DFT results

DFT-HSE06 gives NaTe in C2/m a first-shell ⟨d⟩ at the Te site of 2.774 angstrom.
DFT-r2SCAN gives BaAgBiTe3 in P21/m a first-shell ⟨d⟩ at the Te site of 3.269 angstrom.